compound  system  functional  remark  N dopant solution energy vs. HF and NH3 taken in and H2O expelled [eV per N]  change in vacuum-level offset upon doping (face nearer the dopants minus far face) [eV]
a free-standing (101) film of 6 cation layers cut from tetragonal (P42/nmc) Hf0.5Zr0.5O2  indexed on a 3.6 × 3.6 × 5.2 Å cell, Hf and Zr in alternate planes, bare, doped with 1 N for O and 1 F for O per 45 Å² cell, dopants in the outermost cation layer  PBEsol on r2SCAN+rVV10 geometries  not checked against measurements; the doped film is only metastable  0.903  -0.21